First-principles data

monoclinic HfO2 (space group P21/c), Y on Hf's site next to interstitial H, net spin 1 μB at charge -1 and 0 μB at charge -2, in a metastable form at charge -2; hybrid DFT (HSE06) (remark: one charge is never the lowest (negative U); the pair isn't bound at some charges; one charge would lose its carrier to a band; the host also self-traps holes; such energies were too low in their lab check); vertical optical emission energy, defect to valence band, charge -2 before capture 4.97 eV
elemental silicon-I, boron-manganese pair (B_Si–Mn_i), total magnetic moment 5 μB for q = +1 and 4 μB for q = 0; DD-r2SCAN (remark: such values missed their lab check); vertical emission energy for radiative electron capture at charge state +1 0.40 eV; vertical photoionisation energy for electron release from charge state 0 0.55 eV; vertical optical emission energy, defect to valence band, charge 0 before capture 0.60 eV; vertical excitation energy from the VBM to the defect level, initial charge state +1 0.75 eV
A-type lanthanum(III) oxide, substitutional chromium impurity at the lanthanum site (Cr_La), total magnetic moment 1 μB for q = +4 and 0 μB for q = +3; DD-r2SCAN (remark: an unsure charge correction; such values missed their lab check); vertical emission energy for radiative electron capture at charge state +4 4.02 eV
cubic Y2O3 (space group Ia-3), Co on Y's site, on the Y site with 6 O neighbours at a mean 2.28 Å, net spin 5 μB at charge +3 and 6 μB at charge +2; DD-r2SCAN (remark: the same atoms are lower as another defect; may be a broken-symmetry spin state; the spin is unsure; a lower electronic state was found; such values missed their lab check); vertical emission energy for radiative electron capture at charge state +3 4.39 eV